Q: What does r2SCAN meta-GGA give for a tungsten substitutional on gallium (W<sub>Ga</sub>) in beta-gallium sesquioxide (Ga site surrounded by 6 O atoms averaging 2.00 Å away, m<sub>tot</sub>(q = +2) = 1 μB, m<sub>tot</sub>(q = +1) = 2 μB) (remark: from an extrapolated curve; such values missed their lab check)?
A: The relaxation energy (charge +1, from the geometry of charge +2) is 0.92 eV and the Huang Rhys factor (charge +1, from the geometry of charge +2) is 18.